According to SCAN, a (11-20) slab of rhombohedral KO3Br (R3m) (film thickness 9.1 Å) has an EA of 2.3 eV.
At the DFT (r2SCAN) level, a (11-20) slab of rhombohedral HgMgTe2 (R3m) (film thickness 4.6 Å) shows an EA of 3.4 eV.
At the DFT (PBEsol) level, the (100) surface of NaLiC2 (Imm2) (4.1 Å film) shows an EA of 0.8 eV.
At the PBEsol+D3(BJ) level, an ultrathin sheet of Bi3SbTe6 shows an EA of 4.6 eV.
According to DFT (PBEsol), a (110) slab of NaCl-type RbBr (film thickness 9.7 Å) has an EA of 1.7 eV.
According to DFT (LDA), a (010) slab of monoclinic Mn2V2O7 (C2/m) (film thickness 4.3 Å) has an EA of 4.6 eV. Experiment gives Mn2V2O7 (phase not stated) an electron affinity of 3.9 eV (film, n-type, undoped, UPS and optical gap).
At the DFT (LDA) level, a (11-20) slab of trigonal InAl2N3 (P3m1) (film thickness 9.8 Å) shows an EA of 4.3 eV.
At the DFT (PBEsol) level, the (10-10) surface of Rb2SnF6 (P-3m1) (5.4 Å film) shows an EA of 1.7 eV.
At the DFT (PBEsol) level, a (11-20) slab of rhombohedral GaAl4Sb5 (R3m) (film thickness 4.3 Å) shows an EA of 3.8 eV.
According to DFT (PBE), an ultrathin sheet of monoclinic Sn2PtS3Se3 (Cm) (2L) (remark: doubtful) has an EA of 4.9 eV.
According to PBE0@PBE, the (010) surface of AgTlSe (Pnma) (6.9 Å film) has an EA of 3.4 eV.
According to r2SCAN+D3(BJ), a sheet of Sn2Pt2S7Se (Cm) (1 layer) (remark: doubtful) has an EA of 4.8 eV.
According to PBE+D3(BJ), an ultrathin sheet of monoclinic WMoSe4 (C2/m) (number of layers: 1) has an EA of 3.7 eV.
According to DFT (PBEsol), the (010) surface of Al3AsSb2 (Imm2) (19.0 Å film) has an EA of 4.3 eV.
According to DFT (PBEsol), a (010) slab of wolframite InTaO4 (P2/c) (film thickness 11.6 Å) has an EA of 4.0 eV.
According to DFT (PBEsol), the (11-20) surface of BeZn2S2Se (P3m1) (5.6 Å film) has an EA of 3.9 eV.
At the DFT (LDA) level, a (100) slab of orthorhombic HfSnO4 (Cmmm) (film thickness 6.8 Å) shows an EA of 6.3 eV.
According to PBE+D3(BJ), an ultrathin sheet of skippenite (Bi2Se2Te) (number of layers: 1) has an EA of 4.7 eV.
According to r2SCAN+D3(BJ), an ultrathin sheet of trigonal NiGa2S4 (P-3m1) (2L) (remark: not the ground state) has an EA of 3.7 eV.
According to optB88-vdW, an ultrathin sheet of orthorhombic SnO (Pmn21) (2L) has an EA of 3.1 eV. Experiment gives SnO (P4/nmm) an electron affinity of 3.8 eV (printed film about 4 nm thick, UPS).
At the r2SCAN+rVV10 level, a (0001) slab of rh-In2O3 (film thickness 4.9 Å) shows an EA of 4.1 eV. When In2O3 (Ia-3) is measured, the electron affinity is 4.5 eV.
At the hybrid DFT (HSE06) level, a (111) slab of cuprite Cu2O (film thickness 7.5 Å) shows an EA of 3.9 eV. In experiments on Cu2O (cuprite, Pn-3m), the electron affinity is 3.3 eV (approximate).
According to HSE06@PBE, a (100) slab of N-melilite (Y2Si3N4O3) (film thickness 7.6 Å) has an EA of 2.5 eV.
According to DFT (LDA), the (110) surface of Pb6S3SeTe2 (P2/m) (3.8 Å film) has an EA of 4.0 eV.
At the DFT (r2SCAN) level, an ultrathin sheet of In2SbI (remark: doubtful) shows an EA of 3.8 eV.
At the DFT (LDA) level, a sheet of InGaSe2 (P3m1) (2 layers) (remark: doubtful) shows an EA of 4.8 eV.
At the WC level, a sheet of 1T-HfSe2 (P-3m1) (2 layers) shows an EA of 5.1 eV.
At the DFT (r2SCAN) level, a (001) slab of NaCl-type LaAs (film thickness 15.3 Å) shows an EA of 3.7 eV.
At the DFT (PBE) level, a (11-20) slab of rhombohedral BiAs (R3m) (film thickness 4.2 Å) shows an EA of 4.2 eV.
According to PBE+D3(BJ), the (010) surface of SnGe5 (Imm2) (12.4 Å film, hydrogen-capped) has an EA of 3.9 eV.
According to hybrid DFT (HSE06), an ultrathin sheet of rhombohedral BiSbSe2Te (R3m) (3L) (remark: doubtful) has an EA of 5.4 eV.
At the DFT (PBE) level, a (11-20) slab of rhombohedral In5P4As (R3m) (film thickness 8.5 Å) shows an EA of 4.0 eV.